Simulation summary

O vacancy near the interface of HfO2/SiO2 on Si(001) (model 2), 0.6 Å into the a-SiO2 layer from interface 3, its second interface with HfO2, bonded to 1 Hf and 1 Si by r²SCAN (remark: one site in one model; shallow levels aren't counted) → single stable charge state over the full range of EF in the Si gap 0.00 e
near-interfacial oxygen vacancy in the Si4O5N2/Si(001) system, 1.5 Å into the a-Si4O5N2 from interface 1 by TASK (remark: one site in one model; shallow levels aren't counted) → single stable charge state over the full range of EF in the Si gap 0.00 e
B on Si's site with added H near the interface of SiO2 on Si(001) (model 2), 0.6 Å into the amorphous SiO2 from interface 1 by TASK (remark: one site in one model; shallow levels aren't counted) → single stable charge state over the full range of EF in the Si gap 0.00 e
V_O–F complex near the Si(001)/HfO2 interface, located 6.5 Å into the amorphous HfO2 film from interface 1, the upper (001) silicon surface by HISS (remark: one site in one model; shallow levels aren't counted) → single stable charge state over the full range of EF in the Si gap 1 e
O vacancy near an interface of the Al2O3/SiO2/Si(001) stack, 2.2 Å into the a-SiO2 layer from interface 3, its second interface with Al2O3, bonded to 1 Al and 1 Si by r²SCAN (remark: one site in one model; shallow levels aren't counted) → single stable charge state over the full range of EF in the Si gap 0.00 e
dangling bond on nitrogen bridging two silicon atoms, with hydrogen introduced, near the interface of a Si3N4 film on (001)-oriented Si, 0.1 Å into the a-Si3N4 from interface 2 by r²SCAN (remark: one site in one model; shallow levels aren't counted; a lower structure may be missing) → single stable charge state over the full range of EF in the Si gap 0.00 e
interstitial O near the interface of Hf0.5Zr0.5O2/SiO2 on Si(001), 0.1 Å into the amorphous Hf0.5Zr0.5O2 from interface 2, the first interface of SiO2 with Hf0.5Zr0.5O2, bonded to 1 Si + 2 Zr at charge 0, bonded to 1 Si + 2 Zr at charge -2 by r²SCAN (remark: one site in one model; shallow levels aren't counted; the defect moves or rebonds away from this site; its depth differs with its charge) → single stable charge state over the full range of EF in the Si gap -2 e
N≡Si3 in place of •Si≡Si3 near the (001) Si/Si2N2O interface, z = 1.0 Å into Si, with z = 0 at interface 2 by TASK (remark: one site in one model; shallow levels aren't counted) → single stable charge state over the full range of EF in the Si gap 0.00 e